## InAuTi4C2 in P-6m2
DFT (PBEsol) results
isotropic shear modulus μ (Hill approximation): 78.70 GPa
Young's modulus (Voigt–Reuss–Hill average): 201.9 GPa
stiffness matrix element C11: 276.3 GPa
stiffness matrix element C12: 112.5 GPa
stiffness matrix element C13: 82.38 GPa
stiffness matrix element C33: 288.4 GPa